Calculated properties

Y8C3N (space group R-3m, No. 166) was studied in r2SCAN+rVV10, where its maximum local moment m_max equals 0.04 μB, its μ0M equals 0.06 T and its magnitude of the spin polarisation of the Fermi-level density of states equals 4 %. Within DFT (r2SCAN), ZrTaRu2SbTe (space group P-4m2, No. 115) is found to have a ρ_calc of 9.97 g/cm3, an energy above the convex hull of competing phases of 43 meV/atom and an E_coh of 5.80 eV per atom. Within DD-RSH-CAM with spin-orbit coupling, Sr2Ag2SeSF2 (space group P4mm, No. 99) is found to have a calculated electronic band gap of 2.9 eV. Li_Mg in RbKMgSnS4 (space group I222, No. 23) was studied in r2SCAN, against HSE06's band edges, where its dopant acceptor ionisation energy from the valence-band edge equals 1.18 eV and its distance of the deepest charge transition level from the closer band edge equals 1.18 eV. the Mn-Ni-In-Ga compound Mn2Ni4InGa (space group P4/mmm, No. 123) was studied in DFT (r2SCAN), where its volume per atom equals 13 Å³ per atom. strontium peroxide (SrO2) (space group I4/mmm, No. 139) was studied in r2SCAN0, where its net magnetic moment μ equals 0.0 μ_B/atom. Sm2MgHfO6 (samarium magnesium hafnium oxide) (space group P21/c, No. 14) was studied in DFT (r2SCAN), where its bulk modulus B equals 163 GPa. Within optB86b-vdW, hafnium ditelluride (HfTe2) (space group P-3c1, No. 165) is found to have a ρ_calc of 7.57 g/cm3, an energy above the convex hull of competing phases of 27 meV/atom and an electronic DOS g(EF) of 0.34 per eV per atom.